First-principles data

At the rev-vdW-DF2 level, a neutral titanium vacancy (VTi) in Al16Ru7Ti6 (Fm-3m) (29-atom cell) shows a density of states within about 0.4 eV of the Fermi level of 0.626 states/eV per atom.